Simulation summary

Ca3La2PuN6 in C2/m by DFT-r2SCAN -> net magnetic moment 0.00 μB per atom
CsNa2GdBr6 in R3 by r2SCAN+rVV10 -> nearest neighbours (Gd–Br) 2.84 Å, nearest neighbours (Na–Br) 2.89 Å, nearest neighbours (Cs–Br) 3.47 Å
Ba3ScB9O18 in P63/m by DFT-r2SCAN -> elastic constant (C11) 171 GPa, elastic constant (C12) 51.5 GPa, elastic constant (C13) 28.8 GPa, elastic constant (C33) 64.6 GPa, elastic constant (C44) 19.7 GPa
Li2Pb3US6 in C2/m by DFT-r2SCAN -> energy above hull 27 meV/atom, cohesive energy 4.05 eV/atom, density 6.18 g/cm³, formation energy with spin-orbit coupling -1.090 eV/atom